At the r²SCAN level, orthorhombic Cu3Sn [Cmcm, #63] shows a Wad on MgO(001) (r2SCAN) of 0.18 J/m^2 and a r2SCAN ratio of work of adhesion on MgO(001) to work of cohesion of 0.10.
According to r2SCAN+rVV10, cubic MgS (100)/cubic InAs (110) has an ideal work of separation of 0.292 J/m^2, a minimum interfacial distance of 2.93 Å and an interfacial dipole of -0.0352 eV.
According to r2SCAN+rVV10, cubic Na3OCl (100)/cubic AlSb (100), coincidence cell 2 has an ideal work of separation of 2.61 J/m^2, a minimum interfacial distance of 1.72 Å and an interfacial dipole of -1.44 eV.
According to r2SCAN+rVV10, orthorhombic BaTiO3 (100)/rhombohedral LaCuO2 (01-12) has an ideal work of separation of 1.61 J/m^2, a minimum interfacial distance of 1.84 Å and an interfacial dipole of 0.644 eV.
According to r2SCAN+rVV10 with HSE06 band edges, F-43m AlP(110) on R-3m RbTmO2(10-14), fit 2 (remark: 4f levels left out) has a valence band offset (film relative to the substrate) of 1.54 eV and a conduction band offset (film relative to the substrate) of -1.31 eV.
According to r²SCAN, monoclinic tristrontium tungstate [P21/c, #14] has a calculated electronic band gap of 3.51 eV.
According to r2SCAN+rVV10 with HSE06 band edges, a tetragonal RuO2 (101)/tetragonal Sr2ZnN2 (110) stack (remark: this method failed a lab check: a barrier's change between two metals on one substrate) has an n-type SBH of 1.04 eV and a p-type SBH of 0.583 eV.
According to r²SCAN, EuIr2As2 [P4/nmm] has a net spin moment of 0.00 μB/atom.
According to HSE06+SOC, the junction between AlGaAs (18.75% Al) and SiGe (90.625% Ge) on Ge(110) has a valence band offset (first layer relative to the second layer) of -0.679 eV, a calculated Eg(first layer) of 1.53 eV and a calculated Eg(second layer) of 0.743 eV.
According to r2SCAN+rVV10, P63/mmc Ti3SiC2(10-12) on Fm-3m MgO(100) (remark: this method failed a lab check: work of separation) has an ideal work of separation of 0.806 J/m^2.
According to r2SCAN+rVV10, F-43m ThNiSn(110) on I4/mcm RbN3(101) has an ideal work of separation of 0.942 J/m^2, a minimum interfacial distance of 2.06 Å and an interfacial dipole of 0.365 eV.
At the r2SCAN+rVV10 with HSE06 band edges level, Fm-3m NaBr(100) on F-43m AlP(110) shows a valence band offset (film relative to the substrate) of -2.27 eV and a conduction band offset (film relative to the substrate) of 0.807 eV.
According to r2SCAN+rVV10, rhombohedral RbLaS2 (10-14)/cubic Ca3PN (110) has an ideal work of separation of 0.544 J/m^2, a minimum interfacial distance of 2.78 Å and an interfacial dipole of 0.0827 eV.
According to r2SCAN+rVV10, trigonal La2O2Se (0001)/hexagonal LaSeF (0001), coincidence cell 3 has an ideal work of separation of 1.61 J/m^2, a minimum interfacial distance of 2.18 Å and an interfacial dipole of -1.48 eV.
At the r2SCAN+rVV10 with HSE06 band edges level, a rhombohedral YOF (0001)/orthorhombic Ca3SiO (110) stack shows a valence band offset (film relative to the substrate) of -5.77 eV and a conduction band offset (film relative to the substrate) of 0.340 eV.
According to r2SCAN+rVV10, cubic Ag (100)/cubic KMgF3 (100) has a minimum interfacial distance of 2.69 Å and an interfacial dipole of 0.788 eV.
According to r2SCAN+rVV10, 1L GaS contacted by Cu3Au (111) has a work of separation without relaxation of 0.513 J/m^2, a monolayer–substrate separation of 2.60 Å, a contact work function of 4.89 eV and a vacuum-level shift ΔE_vac upon sheet adsorption of -0.775 eV.
At the r2SCAN+rVV10 level, monolayer HfS2 on Co(10-10) shows a work of separation without relaxation of 1.41 J/m^2, a monolayer–substrate separation of 1.70 Å, a contact work function of 4.84 eV and a vacuum-level shift ΔE_vac upon sheet adsorption of 0.149 eV.
At the r2SCAN+rVV10 level, orthorhombic PdGe (101)/cubic Cu (110) shows an ideal work of separation of 2.85 J/m^2, a minimum interfacial distance of 2.34 Å and a Φ(film) − Φ(substrate) of 0.197 eV.
According to r2SCAN+rVV10 with HSE06 band edges, TiN (001) on top of AlF3 (10−10) (rhombohedral trifluoride type) has an n-type SBH of 2.43 eV.
According to r2SCAN+rVV10, tetragonal CsN3 (110)/rhombohedral Al2O3 (0001) has an ideal work of separation of 0.895 J/m^2, a minimum interfacial distance of 1.89 Å and an interfacial dipole of -2.05 eV.
According to r2SCAN+rVV10, R-3m Bi(01-12) on P4/nmm BaHfN2(001) (remark: this method failed a lab check: work of separation) has an ideal work of separation of 0.533 J/m^2.
According to HSE06+SOC, the junction between InAs and AlGaSb (43.75% Al) on GaSb(001) has a conduction band offset (second layer relative to the first layer) of 1.26 eV, a valence band offset (first layer relative to the second layer) of -0.401 eV, a calculated Eg(first layer) of 0.263 eV and a calculated Eg(second layer) of 1.12 eV.
According to r2SCAN+rVV10, cubic Cu (111)/hexagonal NiSb (0001), coincidence cell 4 has a minimum interfacial distance of 2.27 Å and a Φ(film) − Φ(substrate) of 0.224 eV.
According to r2SCAN+rVV10 with HSE06 band edges, an orthorhombic LaScO3 (100)/tetragonal SnO2 (100) stack has a valence band offset (film relative to the substrate) of 0.696 eV and a conduction band offset (film relative to the substrate) of 3.68 eV.
According to r2SCAN+rVV10 with HSE06 band edges, a cubic Cu (111)/hexagonal Si3N4 (10-10) stack, coincidence cell 2 (remark: this method failed a lab check: a barrier's change between two metals on one substrate) has an n-type SBH of 3.99 eV and a p-type SBH of 1.80 eV.
At the r²SCAN level, a PdGe/In2AsP (110) Schottky junction shows an interfacial energy of 0.751 J/m^2.
At the r2SCAN+rVV10 with HSE06 band edges level, a cubic MgAl2O4 (111)/rhombohedral CaPtF6 (01-12) stack shows a valence band offset (film relative to the substrate) of 0.946 eV and a conduction band offset (film relative to the substrate) of 3.57 eV.
At the r²SCAN level, Re-doped Ni at 750 K shows a segregation free energy at grain boundaries (ΔF_seg) of -0.084 eV, a solute segregation energy at the strongest trapping site of -0.128 eV and a solute relaxation volume of 4.38 Å³.
At the r2SCAN with hybrid band edges level, a-La0.9Si0.1O1.55 deposited on GaN (remark: a learned potential made the glass) shows a valence band offset (semiconductor relative to the insulator) of 0.214 eV.
At the r2SCAN+rVV10 level, Pm-3m LiTl(110) on Fm-3m TaN(100), fit 2 shows an ideal work of separation of 1.25 J/m^2, a minimum interfacial distance of 2.06 Å and a Φ(film) − Φ(substrate) of 0.632 eV.
According to r2SCAN+rVV10 with HSE06 band edges, a cubic ScRh3 (111)/hexagonal AgCoO2 (0001) stack (remark: this method failed a lab check: a barrier's change between two metals on one substrate) has an n-type SBH of 1.49 eV and a p-type SBH of 1.31 eV.